Simulation summary

GaAlAsSb (No. 115), neutral Cu interstitial (Cu_i), 32-atom cell, from the pure elements by PET-OMat-S (machine-learned potential) -> formation energy 1.19 eV
Mo12Ir2PtAl (Pmm2), neutral Ir-on-Mo antisite (next to 3 Ir, 10 Mo and 1 Pt), 32-atom cell, from the pure elements by DFT-PBEsol -> formation energy -0.10 eV
TaW2MoSe8 (No. 8), neutral W vacancy (V_W) (site 1 of 2), 24-atom cell, from the pure elements by HSE06+D3(BJ) (remark: doubtful: it includes the strain energy of another functional's geometry) -> formation energy 5.37 eV
Sn4S7Te (No. 6), neutral Sn vacancy (V_Sn) (site 4 of 4), 24-atom cell, from the pure elements by r2SCAN+D3(BJ) -> formation energy 3.62 eV
Ba2LuInSe5 (No. 4), neutral In vacancy (V_In), 36-atom cell, from the pure elements by AM05 (remark: doubtful: it includes the strain energy of another functional's geometry) -> formation energy 3.35 eV
HfZrAsP (R3m), neutral N interstitial, 28-atom cell, from the pure elements by PET-MAD-S 1.6 (machine-learned potential) -> formation energy 0.35 eV
Zr2AuAl3 (No. 166), neutral Al on the Au site (Al_Au), 48-atom cell, from the pure elements by DFT-HSE06 (remark: doubtful: it includes the strain energy of another functional's geometry) -> formation energy 0.26 eV
InAlS3 (P63/mmc), neutral In interstitial, 30-atom cell, from the pure elements by DFT (LDA) (remark: doubtful: it includes the strain energy of another functional's geometry) -> formation energy 1.53 eV
Sr4MgZn3 (No. 25), neutral Zn vacancy (V_Zn) (7-fold site), 32-atom cell, from the pure elements by DFT-PBEsol -> formation energy 0.50 eV
KInTe2 (I4/mcm), neutral K vacancy, 32-atom cell, from the pure elements by PBEsol+D3(BJ) (remark: doubtful: it includes the strain energy of another functional's geometry) -> formation energy 3.42 eV
Cd4Se3Te (No. 115), neutral Te on the Se site (Te_Se) (site 2 of 2), 32-atom cell, from the pure elements by PET-OMAD-S (machine-learned potential) -> formation energy 0.45 eV
Ta2NbNi3Al6 (No. 8), neutral Al vacancy (V_Al) (site 4 of 6), 36-atom cell, from the pure elements by DFT-r2SCAN -> formation energy 2.67 eV
Na2SO3 (P-3), neutral S vacancy, 36-atom cell, from the pure elements by mBEEF (remark: doubtful: it includes the strain energy of another functional's geometry) -> formation energy 9.86 eV
CoPd5As (No. 123), neutral Pd vacancy (V_Pd) (11-fold site), 28-atom cell, from the pure elements by DFT-r2SCAN -> formation energy 1.25 eV
Pd5Cu5B2 (No. 216), neutral Pd vacancy (V_Pd) (14-fold site), 24-atom cell, from the pure elements by DFT-PBEsol -> formation energy 2.21 eV
OsSi (Pm-3m), neutral Si vacancy, 32-atom cell, Si-rich by DFT-HSE06 (remark: doubtful: it includes the strain energy of another functional's geometry) -> formation energy 2.14 eV